Calculated properties

At the binary-encounter-Bethe (BEB) theory on Hartree-Fock orbitals with an ωB97M-V threshold level, gaseous AlFCl (name: chlorofluoroaluminium) (remark: not checked against measurements) shows a total ionization cross section at an incident electron energy of 10 eV of 0.122 Å², a total ionization cross section at an incident electron energy of 12 eV of 0.372 Å², a total ionization cross section at an incident electron energy of 15 eV of 1.03 Å², a total ionization cross section at an incident electron energy of 20 eV of 2.53 Å², a total ionization cross section at an incident electron energy of 30 eV of 4.65 Å² and a total ionization cross section at an incident electron energy of 50 eV of 6.31 Å².
According to binary-encounter-Bethe (BEB) theory on Hartree-Fock orbitals with an ωB97M-V threshold, gaseous SeH(SiMe3) (name: hydrido(trimethylsilyl)selenium) (remark: not checked against measurements) has a total ionization cross section at an incident electron energy of 10 eV of 0.327 Å², a total ionization cross section at an incident electron energy of 12 eV of 1.01 Å², a total ionization cross section at an incident electron energy of 15 eV of 2.74 Å², a total ionization cross section at an incident electron energy of 20 eV of 6.75 Å², a total ionization cross section at an incident electron energy of 30 eV of 12.1 Å² and a total ionization cross section at an incident electron energy of 50 eV of 16.0 Å².
According to binary-encounter-Bethe (BEB) theory on Hartree-Fock orbitals with an ωB97M-V threshold, gaseous NiCl(NH2) (name: amidochloronickel) (remark: not checked against measurements; its ionization threshold is unsure; Hartree-Fock's electronic state may differ from DFT's) has a total ionization cross section at an incident electron energy of 10 eV of 0.0290 Å², a total ionization cross section at an incident electron energy of 12 eV of 0.281 Å², a total ionization cross section at an incident electron energy of 15 eV of 1.37 Å², a total ionization cross section at an incident electron energy of 20 eV of 3.22 Å², a total ionization cross section at an incident electron energy of 30 eV of 5.76 Å² and a total ionization cross section at an incident electron energy of 50 eV of 7.97 Å².
According to binary-encounter-Bethe (BEB) theory on Hartree-Fock orbitals with an ωB97M-V threshold, gaseous NI2 (name: nitrogen diiodide) (remark: not checked against measurements; its ionization threshold is unsure) has a total ionization cross section at an incident electron energy of 10 eV of 0.353 Å², a total ionization cross section at an incident electron energy of 12 eV of 1.57 Å², a total ionization cross section at an incident electron energy of 15 eV of 3.64 Å², a total ionization cross section at an incident electron energy of 20 eV of 6.58 Å², a total ionization cross section at an incident electron energy of 30 eV of 9.89 Å² and a total ionization cross section at an incident electron energy of 50 eV of 11.9 Å².
According to binary-encounter-Bethe (BEB) theory on Hartree-Fock orbitals with an ωB97M-V threshold, gaseous GeOI2 (name: diiodooxogermanium) (remark: not checked against measurements) has a total ionization cross section at an incident electron energy of 10 eV of 0.0256 Å², a total ionization cross section at an incident electron energy of 12 eV of 0.706 Å², a total ionization cross section at an incident electron energy of 15 eV of 2.95 Å², a total ionization cross section at an incident electron energy of 20 eV of 6.38 Å², a total ionization cross section at an incident electron energy of 30 eV of 10.5 Å² and a total ionization cross section at an incident electron energy of 50 eV of 13.3 Å².
At the binary-encounter-Bethe (BEB) theory on Hartree-Fock orbitals with an ωB97M-V threshold level, gaseous Mg(tBu)Cl (name: (tert-butyl)chloromagnesium) (remark: not checked against measurements) shows a total ionization cross section at an incident electron energy of 10 eV of 0.343 Å², a total ionization cross section at an incident electron energy of 12 eV of 0.811 Å², a total ionization cross section at an incident electron energy of 15 eV of 2.67 Å², a total ionization cross section at an incident electron energy of 20 eV of 6.63 Å², a total ionization cross section at an incident electron energy of 30 eV of 12.0 Å² and a total ionization cross section at an incident electron energy of 50 eV of 16.2 Å².
According to binary-encounter-Bethe (BEB) theory on Hartree-Fock orbitals with an ωB97M-V threshold, gaseous RhH(CO)2 (name: dicarbonylhydridorhodium) (remark: not checked against measurements; Hartree-Fock's electronic state may differ from DFT's) has a total ionization cross section at an incident electron energy of 10 eV of 0.268 Å², a total ionization cross section at an incident electron energy of 12 eV of 0.762 Å², a total ionization cross section at an incident electron energy of 15 eV of 1.86 Å², a total ionization cross section at an incident electron energy of 20 eV of 3.76 Å², a total ionization cross section at an incident electron energy of 30 eV of 7.13 Å² and a total ionization cross section at an incident electron energy of 50 eV of 10.2 Å².
At the binary-encounter-Bethe (BEB) theory on Hartree-Fock orbitals with an ωB97M-V threshold level, gaseous RhBr(CO)2 (name: bromodicarbonylrhodium) (remark: not checked against measurements; Hartree-Fock's electronic state may differ from DFT's) shows a total ionization cross section at an incident electron energy of 10 eV of 0.105 Å², a total ionization cross section at an incident electron energy of 12 eV of 0.823 Å², a total ionization cross section at an incident electron energy of 15 eV of 2.42 Å², a total ionization cross section at an incident electron energy of 20 eV of 4.92 Å², a total ionization cross section at an incident electron energy of 30 eV of 9.01 Å² and a total ionization cross section at an incident electron energy of 50 eV of 12.6 Å².